Computed values

Within r²SCAN ΔSCF on HSE06 geometries, a Ga atom (bonded to 1 O at 1.83 Å and 2 As at 2.40 to 2.49 Å; 0.0 Å from the defect's centre; 0.8 Å into the In0.5Ga0.5As from the interface) at a Ga dangling bond (backed by two As and one O) (charge +1; 0.8 Å into the In0.5Ga0.5As from the interface) in a stack of Al2O3 on cation-terminated In0.5Ga0.5As(001) (remark: atoms' shifts narrowly missed their lab check; one small model of the interface; the alloy is an ordered stand-in) is found to have a defect-induced shift in the Ga 2p binding energy of the same atom of 1.03 eV. A Ga atom (neighbours O at 1.78, 1.83, 1.84 and 1.96 Å; nearest metal Ga at 2.79 Å; 3.25 Å from the defect) at an O vacancy (charge +2; the missing O was bonded to 3 Ga; nearest metals Ga at 1.9 Å, Ga at 2.1 Å, Ga at 2.4 Å, Ga at 3.3 Å and Ga at 3.3 Å) in amorphous In-Ga-Zn-O (In:Ga:Zn = 1:3:2) was studied in HSE06 ΔSCF on r²SCAN geometries (remark: not checked against measurements; a learned potential made the glass; includes a lasting rearrangement of the glass; without the cell's charged background, about 0.2 eV higher per unit of positive charge), where its Ga 2p XPS binding energy shift vs. the mean over Ga atoms in the defect-free film equals 0.66 eV. Within HSE06 ΔSCF on r²SCAN geometries, a Ga atom (with a share of the trapped electrons; neighbours O at 1.84, 1.89 and 1.91 Å; nearest metal In at 2.85 Å; 1.7 Å from the defect) at an O vacancy (charge 0; the missing O was bonded to 1 In, 1 Ga and 1 Zn; nearest metals Ga at 1.7 Å, In at 1.8 Å, Zn at 1.9 Å, Ga at 3.7 Å and In at 4.0 Å) in amorphous In-Ga-Zn oxide (In:Ga:Zn = 1:2:1) (remark: not checked against measurements; a learned potential made the glass) is found to have a Ga 2p XPS binding energy shift vs. the mean over Ga atoms in the defect-free film of -0.11 eV. Within LAK ΔSCF on r²SCAN geometries, a Ga atom (with a share of the trapped electrons; neighbours O at 1.78, 1.93 and 1.94 Å; nearest metal Ga at 2.39 Å; 2.5 Å from the defect) at an O vacancy holding one H (charge -1; as H on metal; the missing O was bonded to 3 Ga; nearest metals Ga at 1.9 Å, Ga at 2.2 Å, Ga at 2.5 Å, Ga at 2.5 Å and Ga at 2.9 Å) in amorphous In-Ga-O with In:Ga = 1:2 (remark: not checked against measurements; a learned potential made the glass; metals trap two of the electrons, and in HSE06 such forms are almost never as stable as charge +1; includes a lasting rearrangement of the glass; without the cell's charged background, about 0.2 eV higher per unit of positive charge) is found to have a Ga 2p XPS binding energy shift vs. the mean over Ga atoms in the defect-free film of -0.87 eV. Within LAK ΔSCF on r²SCAN geometries, a Ga atom (neighbours O at 1.87, 1.87, 1.93, 1.93 and 2.09 Å; nearest metal Zn at 2.92 Å) in amorphous In-Ga-Zn-O (In:Ga:Zn = 3:1:1) (defect-free, melt-quenched sample 7) (remark: not checked against measurements; a learned potential made the glass) is found to have a Ga 2p XPS binding energy shift vs. the mean over Ga atoms in the defect-free film of -0.27 eV. A Ga atom (with a share of the trapped electrons; neighbours O at 1.93, 1.98, 2.03 and 2.31 Å; nearest metal In at 2.86 Å; 1.43 Å from the defect) at an O vacancy (charge 0; the missing O was bonded to 1 In and 2 Ga; nearest metals Ga at 1.4 Å, In at 1.7 Å, Ga at 2.6 Å, Ga at 3.5 Å and Ga at 3.5 Å) in amorphous In-Ga oxide (In:Ga = 1:5) was studied in r²SCAN ΔSCF (remark: not checked against measurements; a learned potential made the glass; includes a lasting rearrangement of the glass), where its Ga 2p XPS binding energy shift vs. the mean over Ga atoms in the defect-free film equals -0.52 eV. A Ga atom (bonded to 3 O at 1.86 to 1.92 Å and 1 N at 1.87 Å; bonded to the added N; 0.6 Å into the amorphous InGaZn4O7 from the interface) at an O vacancy with added N (charge -1; 0.9 Å into the amorphous InGaZn4O7 from the interface) in a stack of amorphous HfO2/amorphous InGaZn4O7 heterostructure was studied in r²SCAN ΔSCF on HSE06 geometries (remark: atoms' shifts narrowly missed their lab check; one small model of the interface), where its defect-induced shift in the Ga 2p binding energy of the same atom equals -0.47 eV. A Ga atom (bonded to 3 N at 1.99 to 2.00 Å; 0.0 Å from the defect's centre; 0.7 Å into the GaN from the interface at the Ga face (0001) of GaN) at a Ga dangling bond (backed by three N) (charge 0; spin moment 1 μB; 0.7 Å into the GaN from the interface at the Ga face (0001) of GaN) in a stack of GaN(0001)–HfO2 interface structure was studied in HSE06 ΔSCF (remark: atoms' shifts narrowly missed their lab check; one small model of the interface; the mean of any spin-split line), where its Ga 2p XPS peak shift towards higher binding energy from the mean peak position inside defect-free GaN equals -0.19 eV. A Ga atom (neighbours O at 1.82, 1.87 and 1.89 Å; H at 1.61 Å; nearest metal Ga at 2.75 Å; 1.61 Å from the defect) at an O vacancy holding one H (charge +1; as H on metal; the missing O was bonded to 1 Ga and 3 Zn; nearest metals Ga at 1.8 Å, Zn at 2.1 Å, Zn at 2.6 Å, Zn at 2.8 Å and Ga at 3.2 Å) in amorphous Ga-Zn-O with Ga:Zn = 1:5 was studied in LAK ΔSCF on r²SCAN geometries (remark: not checked against measurements; a learned potential made the glass; without the cell's charged background, about 0.2 eV higher per unit of positive charge), where its Ga 2p XPS binding energy shift vs. the mean over Ga atoms in the defect-free film equals 0.66 eV. A Ga atom (neighbours O at 1.82, 1.86 and 1.86 Å; H at 1.65 Å; nearest metal In at 3.14 Å; 1.65 Å from the defect) at an O vacancy holding one H (charge +1; as H on metal; the missing O was bonded to 2 In, 1 Ga and 1 Zn; nearest metals Ga at 1.9 Å, In at 2.3 Å, Zn at 2.5 Å, In at 2.7 Å and In at 3.9 Å) in amorphous In-Ga-Zn-O (In:Ga:Zn = 4:1:1) was studied in HSE06 ΔSCF on r²SCAN geometries (remark: not checked against measurements; a learned potential made the glass; without the cell's charged background, about 0.2 eV higher per unit of positive charge), where its Ga 2p XPS binding energy shift vs. the mean over Ga atoms in the defect-free film equals 0.29 eV. A Ga atom (with a share of the trapped electrons; neighbours O at 1.82, 1.88 and 1.93 Å; nearest metal Ga at 2.44 Å; 5.41 Å from the defect) at interstitial H (charge -1; as a hydroxyl; nearest metals Ga at 2.4 Å, Zn at 2.5 Å, Zn at 2.7 Å, Ga at 3.2 Å and Ga at 3.2 Å) in amorphous Ga-Zn oxide (Ga:Zn = 2:1) was studied in LAK ΔSCF on r²SCAN geometries (remark: not checked against measurements; a learned potential made the glass; metals trap two of the electrons; without the cell's charged background, about 0.2 eV higher per unit of positive charge), where its Ga 2p XPS binding energy shift vs. the mean over Ga atoms in the defect-free film equals -0.83 eV. A Ga atom (bonded to 3 O at 1.83 to 1.88 Å and 1 N at 1.87 Å; bonded to the added N; 1.0 Å into the amorphous In3GaZn2O8 from the interface) at N on O's site with added H (charge 0; 0.9 Å into the amorphous In3GaZn2O8 from the interface) in a stack of amorphous HfO2/amorphous In3GaZn2O8 heterostructure was studied in PBEsol ΔSCF on HSE06 geometries (remark: atoms' shifts narrowly missed their lab check; one small model of the interface), where its defect-induced shift in the Ga 2p binding energy of the same atom equals -0.10 eV, its Ga 2p core-level shift in the initial-state approximation, with respect to the same atom in the absence of the defect equals 0.05 eV and its Ga 2p ΔBE, final-state part (with defect minus without, same atom) equals -0.15 eV. Within HSE06 ΔSCF, a Ga atom (bonded to 4 N at 1.92 to 1.93 Å; 1.9 Å from the defect's centre; 1.5 Å into the GaN from the interface at the N face (000-1) of GaN) at an N dangling bond (backed by three Ga) (charge 0; spin moment 1 μB; 1.0 Å into the GaN from the interface at the N face (000-1) of GaN) in a stack of Si3N4/GaN (polar faces) (remark: atoms' shifts narrowly missed their lab check; one small model of the interface; the mean of any spin-split line) is found to have a defect-induced shift in the Ga 2p binding energy of the same atom of -0.12 eV. Within r²SCAN ΔSCF, a Ga atom (neighbours O at 1.90, 1.92, 1.95 and 2.07 Å; H at 1.60 Å; nearest metal Ga at 2.95 Å; 1.6 Å from the defect) at interstitial H (charge -1; as H on metal; nearest metals Ga at 1.6 Å, Ga at 2.3 Å, Ga at 3.0 Å, Ga at 3.1 Å and Ga at 3.2 Å) in Ga2O3 in the amorphous phase (remark: not checked against measurements; a learned potential made the glass; usually not the lowest form at this charge; without the cell's charged background, about 0.2 eV higher per unit of positive charge) is found to have a Ga 2p XPS binding energy shift vs. the mean over Ga atoms in the defect-free film of -0.53 eV. Within r²SCAN ΔSCF, a Ga atom (with a share of the trapped electrons; neighbours O at 1.93, 1.93 and 1.96 Å; nearest metal Zn at 2.38 Å; 4.32 Å from the defect) at interstitial H (charge -1; as a hydroxyl; nearest metals Ga at 2.3 Å, Zn at 2.4 Å, Zn at 2.6 Å, Zn at 2.7 Å and Zn at 2.9 Å) in amorphous Ga-Zn-O with Ga:Zn = 1:1 (remark: not checked against measurements; a learned potential made the glass; metals trap two of the electrons; without the cell's charged background, about 0.2 eV higher per unit of positive charge) is found to have a Ga 2p XPS binding energy shift vs. the mean over Ga atoms in the defect-free film of -0.51 eV. A Ga atom (bonded to 4 O at 1.80 to 1.92 Å; 4.8 Å from the defect's centre; 3.7 Å into the amorphous InGaZnO4 from the interface) at an O vacancy with added N (charge +5; 0.5 Å into the amorphous InGaZnO4 from the interface) in a stack of amorphous SiO2/amorphous InGaZnO4 heterostructure was studied in PBEsol ΔSCF on HSE06 geometries (remark: atoms' shifts narrowly missed their lab check; one small model of the interface; includes a wider rearrangement of the stack; an unsure alignment; atoms move off their sites; the passivant doesn't stay bonded at the defect), where its defect-induced shift in the Ga 2p binding energy of the same atom equals 0.54 eV, its Ga 2p core-level shift in the initial-state approximation, with respect to the same atom in the absence of the defect equals 0.58 eV and its Ga 2p ΔBE, final-state part (with defect minus without, same atom) equals -0.04 eV. Within HSE06 ΔSCF on r²SCAN geometries, a Ga atom (neighbours O at 1.94, 1.95, 2.06 and 2.12 Å; H at 1.53 Å; nearest metal Ga at 3.06 Å; 1.53 Å from the defect) at an O vacancy holding two H (charge 0; as two H on metals; the missing O was bonded to 3 Ga; nearest metals Ga at 1.9 Å, Ga at 2.1 Å, Ga at 2.6 Å, Ga at 3.0 Å and Ga at 3.4 Å) in amorphous Ga-Zn-O with Ga:Zn = 5:1 (remark: not checked against measurements; a learned potential made the glass) is found to have a Ga 2p XPS binding energy shift vs. the mean over Ga atoms in the defect-free film of -0.54 eV. A Ga atom (with a share of the trapped electrons; neighbours O at 1.89, 1.89 and 1.96 Å; nearest metal Ga at 2.66 Å; 1.53 Å from the defect) at an O vacancy (charge 0; the missing O was bonded to 3 Ga; nearest metals Ga at 1.5 Å, Ga at 1.6 Å, Ga at 2.4 Å, In at 3.4 Å and Ga at 3.4 Å) in amorphous In-Ga-O with In:Ga = 1:1 was studied in r²SCAN ΔSCF (remark: not checked against measurements; a learned potential made the glass), where its Ga 2p XPS binding energy shift vs. the mean over Ga atoms in the defect-free film equals -0.40 eV. A metal with a share of the trapped electrons at interstitial H (charge -1; with two electrons trapped on metals) in amorphous In-Ga-Zn-O (In:Ga:Zn = 1:1:2) was studied in HSE06 ΔSCF on r²SCAN geometries (remark: not checked against measurements; a learned potential made the glass; without the cell's charged background, about 0.2 eV higher per unit of positive charge; some sites may ionize in a larger cell; some sites aren't minima in HSE06; most sites include a lasting rearrangement of the glass; most sites are probably less stable than at charge +1), where its Ga 2p ⟨ΔE_b⟩ over 8 Ga sites (zero at the mean Ga binding energy of the film without defects) equals -0.64 eV, its lowest Ga 2p binding energy shift among 8 Ga sites with respect to the Ga average in the defect-free film equals -0.81 eV and its shift in Ga 2p core-electron binding energy (ΔCEBE) from the Ga average of the film without defects, maximum of 8 gallium sites equals -0.53 eV. A Ga atom (neighbours O at 1.87, 1.87, 1.97 and 2.01 Å; H at 1.69 Å; nearest metal Ga at 3.19 Å; 1.69 Å from the defect) at an O vacancy with one H 4.2 Å away (charge -1; as H on metal; the missing O was bonded to 2 In and 2 Ga; the metals nearest to the vacant site are In at 1.6 Å, Zn at 1.8 Å, Ga at 1.9 Å, Ga at 3.1 Å and Ga at 3.6 Å) in amorphous In-Ga-Zn oxide (In:Ga:Zn = 2:3:1) was studied in r²SCAN ΔSCF (remark: not checked against measurements; a learned potential made the glass; it may ionize in a larger cell; metals trap two of the electrons, and in HSE06 such forms are almost never as stable as charge +1; without the cell's charged background, about 0.2 eV higher per unit of positive charge), where its Ga 2p XPS binding energy shift vs. the mean over Ga atoms in the defect-free film equals -0.70 eV. Within HSE06 ΔSCF on r²SCAN geometries, a Ga atom (with a share of the trapped electrons; neighbours O at 1.92, 1.92 and 1.98 Å; nearest metal Zn at 2.62 Å; 3.78 Å from the defect) at an O vacancy holding one H (charge -1; as H on metal; the missing O was bonded to 4 Zn; nearest metals Zn at 1.7 Å, Zn at 2.0 Å, Zn at 2.3 Å, Zn at 2.7 Å and Zn at 3.3 Å) in amorphous Ga-Zn-O with Ga:Zn = 1:2 (remark: not checked against measurements; a learned potential made the glass; it may ionize in a larger cell; metals trap two of the electrons, and in HSE06 such forms are almost never as stable as charge +1; includes a lasting rearrangement of the glass; without the cell's charged background, about 0.2 eV higher per unit of positive charge) is found to have a Ga 2p XPS binding energy shift vs. the mean over Ga atoms in the defect-free film of -1.21 eV. The Si(P) defect in zincblende GaP [F-43m] (charge -1, atom: Ga with 1 Si at 2.35 Å and 3 P at 2.37 Å, 2.3 Å from the defect) was studied in HSE06 ΔSCF on r²SCAN geometries (remark: such values missed their lab check, which had only other elements; one k-point can split like atoms by about 0.3 eV), where its E_B(Ga 2p) − E_B(Ga 2p, perfect crystal) equals -0.76 eV. The nearest metal to an H on metal at an O vacancy holding two H (charge 0) in amorphous In-Ga-O with In:Ga = 3:1 was studied in HSE06 ΔSCF on r²SCAN geometries (remark: not checked against measurements; a learned potential made the glass), where its Ga 2p ⟨ΔE_b⟩ over 9 Ga sites (zero at the mean Ga binding energy of the film without defects) equals -0.17 eV, its lowest Ga 2p binding energy shift among 9 Ga sites with respect to the Ga average in the defect-free film equals -0.78 eV, its shift in Ga 2p core-electron binding energy (ΔCEBE) from the Ga average of the film without defects, maximum of 9 gallium sites equals 0.15 eV, its 1σ scatter in ΔE_B(Ga 2p) over 9 sites where the atom is Ga equals 0.28 eV, its Ga 2p XPS binding energy shift from the gallium average of the defect-free film, mean of the 6 sites coordinated to 3 O and 1 H equals -0.23 eV and its Ga 2p XPS binding energy shift from the gallium average of the defect-free film, mean of the 3 sites coordinated to 4 O and 1 H equals -0.05 eV. Within PBEsol ΔSCF on HSE06 geometries, a Ga atom (bonded to 4 O at 1.81 to 1.89 Å; 2.4 Å from the defect's centre; 0.4 Å into the amorphous InGa3Zn2O8 from the interface) at an O vacancy (charge +2; 0.2 Å into the amorphous InGa3Zn2O8 from the interface) in a stack of amorphous Al2O3/amorphous InGa3Zn2O8 heterostructure (remark: atoms' shifts narrowly missed their lab check; one small model of the interface; includes a wider rearrangement of the stack) is found to have a Ga 2p BE shift (reference: mean peak position inside the amorphous InGa3Zn2O8, defect absent) of 0.56 eV, an initial-state contribution to the Ga 2p core-level shift relative to the mean line position inside defect-free amorphous InGa3Zn2O8 of 0.42 eV and a Ga 2p final-state shift, referenced to the mean peak position in the interior of the pristine amorphous InGa3Zn2O8 of 0.14 eV. A Ga atom (with a share of the trapped electrons; neighbours O at 1.86, 1.90 and 1.98 Å; nearest metal Ga at 2.37 Å; 1.72 Å from the defect) at an O vacancy holding one H (charge -1; as H on metal; the missing O was bonded to 3 Ga; nearest metals Ga at 1.7 Å, Ga at 1.7 Å, Ga at 1.7 Å, Ga at 3.5 Å and Ga at 3.7 Å) in amorphous In-Ga-Zn-O (In:Ga:Zn = 1:4:1) was studied in r²SCAN ΔSCF (remark: not checked against measurements; a learned potential made the glass; metals trap two of the electrons, and in HSE06 such forms are almost never as stable as charge +1; without the cell's charged background, about 0.2 eV higher per unit of positive charge), where its Ga 2p XPS binding energy shift vs. the mean over Ga atoms in the defect-free film equals -0.82 eV. Within PBEsol ΔSCF on r²SCAN geometries, the V(Sb)–H(i) complex in zincblende GaSb (charge 0, atom: Ga with 1 H at 1.57 Å and 3 Sb at 2.64 to 2.66 Å, 1.6 Å from the defect) (remark: such values missed their lab check, which had only other elements; one k-point can split like atoms by about 0.3 eV; less sure, as charge may have moved towards the hole) is found to have an E_B(Ga 2p) − E_B(Ga 2p, perfect crystal) of -0.28 eV. Within r²SCAN ΔSCF, the Be(Ga)–O(N) complex in wurtzite GaN (charge 0, atom: Ga with 3 N at 1.92 to 1.94 Å and 1 O at 1.95 Å, 2.0 Å from the defect) (remark: such values missed their lab check, which had only other elements) is found to have an E_B(Ga 2p) − E_B(Ga 2p, perfect crystal) of 0.37 eV, an initial-state component of the gallium 2p XPS chemical shift, referenced to the defect-free host of 0.28 eV and a ΔE_B(Ga 2p) due to final-state effects (vs. the pristine host) of 0.09 eV. A Ga atom (neighbours O at 1.82, 1.82, 1.85 and 1.95 Å; nearest metal In at 3.04 Å; 3.04 Å from the defect) at interstitial H (charge +1; as a hydroxyl; nearest metals In at 2.5 Å, In at 2.5 Å, In at 2.6 Å, In at 2.9 Å and Ga at 3.0 Å) in amorphous In-Ga-O with In:Ga = 2:1 was studied in LAK ΔSCF on r²SCAN geometries (remark: not checked against measurements; a learned potential made the glass; without the cell's charged background, about 0.2 eV higher per unit of positive charge), where its Ga 2p XPS binding energy shift vs. the mean over Ga atoms in the defect-free film equals -0.32 eV. Within HSE06 ΔSCF on r²SCAN geometries, a Ga atom (neighbours O at 1.80, 1.83 and 1.86 Å; H at 1.59 Å; nearest metal Ga at 3.03 Å; 1.59 Å from the defect) at an O vacancy holding two H (charge 0; as two H on metals; the missing O was bonded to 2 Ga and 1 Zn; nearest metals Ga at 1.6 Å, Ga at 2.1 Å, Zn at 2.1 Å, Ga at 3.2 Å and In at 3.5 Å) in amorphous In-Ga-Zn-O (In:Ga:Zn = 10:1:1) (remark: not checked against measurements; a learned potential made the glass; includes a lasting rearrangement of the glass) is found to have a Ga 2p XPS binding energy shift vs. the mean over Ga atoms in the defect-free film of -0.17 eV. Within HSE06 ΔSCF on r²SCAN geometries, a Ga atom (with a share of the trapped electrons; neighbours O at 1.88, 1.91 and 2.06 Å; nearest metal In at 2.65 Å; 1.59 Å from the defect) at an O vacancy with one H 2.9 Å away (charge -1; as H on metal; the missing O was bonded to 2 In, 1 Ga and 1 Zn; the metals nearest to the vacant site are Ga at 1.6 Å, In at 1.9 Å, Zn at 2.3 Å, In at 2.3 Å and Zn at 3.0 Å) in amorphous In-Ga-Zn-O (In:Ga:Zn = 2:1:1) (remark: not checked against measurements; a learned potential made the glass; it may ionize in a larger cell; metals trap two of the electrons, and in HSE06 such forms are almost never as stable as charge +1; without the cell's charged background, about 0.2 eV higher per unit of positive charge) is found to have a Ga 2p XPS binding energy shift vs. the mean over Ga atoms in the defect-free film of -0.43 eV. Within PBEsol ΔSCF on r²SCAN geometries, the S(As)–H(i) complex in zincblende GaAs [F-43m] (charge 0, atom: Ga with 1 H at 1.61 Å and 3 As at 2.42 Å, 1.6 Å from the defect) (remark: such values missed their lab check, which had only other elements; one k-point can split like atoms by about 0.3 eV) is found to have an E_B(Ga 2p) − E_B(Ga 2p, perfect crystal) of -0.42 eV. Within PBEsol ΔSCF on HSE06 geometries, a Ga atom (bonded to 4 N at 1.92 to 2.02 Å; 2.4 Å from the defect's centre; 3.5 Å into the GaN from the interface at the Ga face (0001) of GaN) at interstitial H (charge +1; 1.3 Å into the GaN from the interface at the Ga face (0001) of GaN) in a stack of GaN(0001)–Al2O3 interface structure (remark: atoms' shifts narrowly missed their lab check; one small model of the interface; the glass has partly ordered) is found to have a Ga 2p XPS peak shift towards higher binding energy from the mean peak position inside defect-free GaN of 0.48 eV, a Ga 2p core-level shift in the initial-state approximation, relative to the average for atoms inside the GaN in the absence of the defect of 0.43 eV and a screening contribution to the Ga 2p core-level shift, referenced to the average inside the GaN without the defect of 0.05 eV.